Calculated properties

Compound & Space group & System & Theory & Remark & Result & experiment \\
\hline
TiZrN2 & P4/mmm & - & SCAN & - & density of states within about 0.2 eV of the Fermi level 0.396 states/eV per atom; mean Fermi velocity 7.669 10⁵ m/s & - \\
osbornite (titanium nitride) & - & - & GGA-PBEsol & - & density 5.523 g/cm³; mean distance to the nearest neighbour 2.103 Å; lattice constant a 4.206 Å; mean distance from the Ti site to its 6 nearest neighbours 2.103 Å & density = 5.4 g/cm³ (face-centred cubic, 298 K), a = 4.24 Å (fcc, bulk) \\
Ga2InScO6 & Cm & - & GGA-PBE & doubtful: it includes the strain energy of another functional's geometry & formation energy -2.06 eV/atom & - \\
BiTlTeSe & C2/m & - & AM05 & - & hole mass (harmonic mean over directions) 0.146 m_e; shear modulus (Hill average) 19.92 GPa; Young's modulus (Hill average) 50.04 GPa & - \\
Al2In4P5As & Pm & - & PET-OMAD-S (machine-learned potential) & - & volume 24.0 Å³/atom & - \\
SrCaSn2O6 & Fm-3m & at 7.5 GPa & PET-MAD-S 1.6 (machine-learned potential) & - & volume 12.7 Å³/atom & - \\
Al4NiPtIr2 & Pm & - & PET-OMat-S (machine-learned potential) & - & volume 13.9 Å³/atom & - \\
RbNa5S6 & Amm2 & - & WC & - & hole mass (harmonic mean over directions) 1.310 m_e & - \\